DFT results

| Crystal | Space group | Theory | Remark | Energy of mixing ΔE_mix (reference states: NbO₂ and WO₂, both in space group R3m) [meV/atom] |
|---|---|---|---|---|
| NbWO₄ | #6 | r2SCAN | doubtful: it includes the strain energy of another functional's geometry | -1.432 |